Simulation summary

LDA gives CSe2 (space group P42/mnm) a calculated direct band gap of 2.099 eV.
DD-r2SCANH gives BeMg2Te3 (space group Cmc21) a calculated direct band gap of 4.094 eV and an optical transition energy (median) of 6.386 eV.
GW (G₀W₀@HSE06) predicts that NaCl-type BaS (biaxial ε∥ = +2.4%, (111) plane) has a calculated direct band gap of 4.020 eV. Experimentally, unstrained BaS (NaCl type, Fm-3m) has a smallest direct gap of 3.94 eV (single crystal, 2 K, direct gap at X point).
GGA-PBEsol gives KLaF4 (space group No. 123) (with the lattice vectors of LaAgF4) a calculated direct band gap of 6.934 eV.